Task: estimate the optB86b-vdW result for CdCl2 (R-3m, no. 166) (remark: without LO-TO splitting).
Answer: maximum zone-center phonon frequency (no LO-TO splitting) 224 cm^-1